{"compound": "AgYS2O8", "space_group": "C2/m", "method": "r²SCAN", "density [g/cm³]": 3.642, "mean distance to the nearest neighbour [Å]": 1.598, "lattice constant a [Å]": 8.640, "lattice constant b [Å]": 5.550, "lattice constant c [Å]": 7.422, "β of the conventional cell [°]": 94.85}